Q: What does AM05 give for a (110) slab of SrCaN (space group P2/m, No. 10) (9.5 Å film)?
A: The E_vac − EF is 0.7 eV.

Task: estimate the DFT-PBEsol result for a (10-10) slab of Ag2In3 (space group P-3m1, No. 164) (4.1 Å film).
Answer: E_vac − EF 4.0 eV

Task: estimate the DFT-PBEsol result for a (0001) slab of Te (about 12 Å thick, with S for the outermost Te) (remark: doubtful).
Answer: E_vac − EF 6.2 eV

Q: What does PW91 give for a (100) slab of CuAs2 (space group Pnnm, No. 58) (9.5 Å film)?
A: The E_vac − EF is 4.0 eV.

Task: estimate the DFT-PBE result for a (10-10) slab of CoCu (space group P6_3/mmc, No. 194) (8.6 Å film).
Answer: E_vac − EF 4.8 eV

Task: estimate the DFT-PBEsol result for the (001) surface of eta-AuSn4 (space group Ccce) (13.3 Å film).
Answer: E_vac − EF 4.3 eV

Task: estimate the DFT-PBE result for a (110) slab of B2 TaW (9.2 Å film).
Answer: E_vac − EF 4.7 eV

Task: estimate the DFT-r2SCAN result for a (0001) slab of Ag (about 7 Å thick, with Cu for the outermost Ag).
Answer: E_vac − EF 4.5 eV